Computed values

Cs₃HICl [P2₁/m] by r2SCAN+rVV10 => mean Bader charge on cesium atoms 0.81 e, mean Bader charge on hydrogen atoms -0.74 e, mean Bader charge on iodine atoms -0.81 e, mean Bader charge on chlorine atoms -0.86 e
VPtAl₂ [P4/mmm] by r2SCAN meta-GGA => mean Bader charge on vanadium atoms 0.49 e, mean Bader charge on platinum atoms -3.04 e, mean Bader charge on aluminum atoms 1.28 e
SrZn₄Ga₂ [Cmmm] by r2SCAN meta-GGA => mean Bader charge on strontium atoms 1.34 e, mean Bader charge on zinc atoms -0.09 e, mean Bader charge on gallium atoms -0.48 e
U₂RuPt₃Si₄ [P-4m2] by r2SCAN meta-GGA => mean Bader charge on uranium atoms 1.69 e, mean Bader charge on ruthenium atoms -0.76 e, mean Bader charge on platinum atoms -2.01 e, mean Bader charge on silicon atoms 0.85 e
Tl2ZnBr3Cl [P21/m] by r2SCAN+rVV10 => mean Bader charge on thallium atoms 0.73 e, mean Bader charge on zinc atoms 1.03 e, mean Bader charge on bromine atoms -0.60 e, mean Bader charge on chlorine atoms -0.69 e
Ag₂GaTe₃ [Cc] by r2SCAN+rVV10 => mean Bader charge on silver atoms 0.13 e, mean Bader charge on gallium atoms 0.68 e, mean Bader charge on tellurium atoms -0.31 e
Y₃AlGe₂ [Pnma] by r2SCAN meta-GGA => mean Bader charge on yttrium atoms 1.48 e, mean Bader charge on aluminum atoms 0.31 e, mean Bader charge on germanium atoms -2.38 e
C₄O₂SCl₄ [C2/c] by r2SCAN+rVV10 => mean Bader charge on carbon atoms 0.10 e, mean Bader charge on oxygen atoms -1.33 e, mean Bader charge on sulfur atoms 2.73 e, mean Bader charge on chlorine atoms -0.11 e
BaNiAuP [P4/nmm] by r2SCAN meta-GGA => mean Bader charge on barium atoms 1.27 e, mean Bader charge on nickel atoms 0.11 e, mean Bader charge on gold atoms -0.47 e, mean Bader charge on phosphorus atoms -0.90 e
Ta₁₄W [P4₂/mnm] by r2SCAN meta-GGA => mean Bader charge on tantalum atoms 0.09 e, mean Bader charge on tungsten atoms -1.31 e
Ag₂Au₈Si [Imm2] by r2SCAN meta-GGA => mean Bader charge on silver atoms 0.29 e, mean Bader charge on gold atoms -0.23 e, mean Bader charge on silicon atoms 1.24 e
YPt2Sn [P63/mmc] by r2SCAN meta-GGA => mean Bader charge on yttrium atoms 1.84 e, mean Bader charge on platinum atoms -1.23 e, mean Bader charge on tin atoms 0.62 e
ScTi2SnC [P4/mmm] by r2SCAN meta-GGA => mean Bader charge on scandium atoms 1.50 e, mean Bader charge on titanium atoms 1.27 e, mean Bader charge on tin atoms -1.74 e, mean Bader charge on carbon atoms -2.30 e
C₁₂H₁₅Cl₂NO₂S [Cc] by r2SCAN+rVV10 => mean Bader charge on carbon atoms 0.04 e, mean Bader charge on hydrogen atoms 0.06 e, mean Bader charge on oxygen atoms -1.39 e, mean Bader charge on nitrogen atoms -1.50 e, mean Bader charge on sulfur atoms 3.29 e, mean Bader charge on chlorine atoms -0.22 e
Sn2SeS [R-3m] by r2SCAN+rVV10 => mean Bader charge on tin atoms 0.98 e, mean Bader charge on selenium atoms -0.92 e, mean Bader charge on sulfur atoms -1.05 e
CaNiP₂ [I-4m2] by r2SCAN meta-GGA => mean Bader charge on calcium atoms 1.39 e, mean Bader charge on nickel atoms -0.04 e, mean Bader charge on phosphorus atoms -0.68 e